compound; symmetry; case; method; remark; result
Ru4Rh5; I4/mmm; (110) surface, 11.3 Å film; DFT-PBEsol; -; density of states within about 0.2 eV of the Fermi energy 1.300 states/eV per atom
Sn2AgAuPd; P3m1; -; DFT (r2SCAN); -; density of states within about 0.4 eV of the Fermi energy 0.317 states/eV per atom
GaIn6P6Sb; Cm; neutral Ga antisite on the In site (GaIn) (site 1 of 6), 42-atom supercell; DFT (r2SCAN); -; "mean outward relaxation of the nearest neighbours around the defect -0.144 Å; maximum host-atom displacement Δr_max 0.159 Å"
Pd4CuO8; R3m; -; DFT-PBEsol; -; ΔEf -0.34 eV/atom
PdSrF6(11-20) surface; R-3m; 10.9 Å thick; r²SCAN+rVV10; -; ionization potential 8.86 eV
Al5Ni2RuTi2(101) surface; P4/mmm; 5.7 Å thick; DFT (r2SCAN); -; surface formation energy 2.36 J/m2
MgHg2ZnS4; P3m1; -; PET-MAD-S 1.6 (machine-learned potential); -; ΔEf -0.76 eV/atom
rock-salt ScSe; Fm-3m; Bi substituting for Sc, 1 in 16; DFT-PBEsol; -; "unit-cell parameter a 5.450 Å; average distance from the impurity site to the 6 nearest atoms 2.807 Å; lattice volume change on a per-atom basis 3.025 %"
MgY2Rh3; P-3m1; Ir substituting for Rh (next to 4 Mg and 4 Y), 1 in 18; MACE-MPA-0 (machine-learned potential); -; substitution energy 0.32 eV
Al2InN3; Cc; neutral N vacancy (VN) (site 1 of 3), 36-atom supercell; DFT (r2SCAN); -; maximum host-atom displacement Δr_max 0.277 Å
NbCu2; I4/mmm; (100) surface, 4.1 Å film; hybrid DFT (HSE06); doubtful: it includes the strain energy of another functional's geometry; surface formation energy 2.04 J/m2
RaHfS3; Pm; neutral Hf interstitial, 30-atom cell; hybrid DFT (HSE06); doubtful: the moment doesn't fit the electron count, so bands are partly filled on this k-mesh; "calculated largest eigenvalue gap in the neighborhood of the Fermi level 0.375 eV; calculated energy gap between occupied and unoccupied states 0.000 eV; total spin magnetic moment of the cell 1 μB; largest on-site spin moment 0.439 μB"